Calculated properties

Ba2FeNbO6 (P4/mmm), relaxed from the Cm phase; DFT (PBEsol); total magnetic moment per atom: 0.38 μB/atom
NbS2 (R-3m), (0001) biaxial strain, ε = +1.2%; r²SCAN+D3(BJ); unit-cell parameter a: 3.411 angstrom; c-axis lattice parameter: 18.04 angstrom; ρ_calc: 4.304 g/cc; avg. NN distance r_NN: 2.480 angstrom; min. S–1NN distance: 2.480 angstrom; maximum distance from S to its first-shell neighbors: 2.480 angstrom; vs expt.: unstrained NbS2 (rhombohedral, R3m): density 4.4 g/cm³ (298 K)
Mg5NbO6 (C2/m); DFT (PBEsol) (remark: doubtful: a missing or small moment may come from starting with too little spin, or none); volume: 9.8 Å3/atom
Ce2N2Cl5 (Cmmm), at a pressure of 1 GPa; optB88-vdW; calculated band gap: 0.00 eV
La2Mn2Al2C (C2/m), FM state; DFT (PBEsol); total magnetic moment per atom: 0.41 μB/atom
Sn8S4SeTe3 (C2/m), +2% uniaxial strain along [001]; DFT (PBEsol); volume: 26.7 Å3/atom
ordered ScTe0.5Se0.5 (P4/mmm); r2SCAN meta-GGA; density of states N(E) averaged over approximately E_F ± 0.2 eV: 0.701 states/eV per atom; Fermi velocity averaged over the Fermi surface: 5.535 10⁵ m/s; Voigt–Reuss–Hill shear modulus: 36.18 GPa; E_VRH: 93.58 GPa; single-crystal elastic constant C11: 122.9 GPa; single-crystal elastic constant C12: 80.42 GPa
RbK2Cu3P2 (R-3m), +1.5% uniaxial strain along [11-20]; PBE0; volume: 24.5 Å3/atom
Mo3V (Cmcm); r2SCAN meta-GGA; volume: 15.1 Å3/atom
Mg2Cd2ZnTe5 (Imm2); mBJ; strong-absorption edge at α = 10 × 10⁴ cm⁻¹: 3.184 eV; reflectance at 589 nm: 20.43 %; refractive index at 589 nm: 2.650; imaginary part of the refractive index at 589 nm: 0.000; refractive index at 193 nm: 1.959; imaginary part of the refractive index at 193 nm: 2.214
C5P4 (R3c); r²SCAN+D3(BJ); calculated band gap: 2.81 eV
LaTa2Fe3 (P4/mmm), ↑↓↑↓ spin stacking of (100) planes; DFT (PBEsol); ρ_calc: 11.86 g/cc; avg. NN distance r_NN: 2.611 angstrom
Hf2Sn3Se10 (C2/m), (001) biaxial strain, ε = -1.5%; r²SCAN+D3(BJ); unit-cell parameter a: 13.82 angstrom; b: 3.730 angstrom; c-axis lattice parameter: 14.89 angstrom; ρ_calc: 6.507 g/cc; avg. NN distance r_NN: 2.668 angstrom; min. Se–1NN distance: 2.651 angstrom
Zn3Hg4STe6 (R3m); r2SCAN meta-GGA; volume: 31.1 Å3/atom
Ru3IrGa4 (R-3m); r2SCAN meta-GGA; density of states N(E) averaged over approximately E_F ± 0.2 eV: 0.647 states/eV per atom
Ga2AlP3 (Cm); GFN1-xTB (tight binding); volume: 22.1 Å3/atom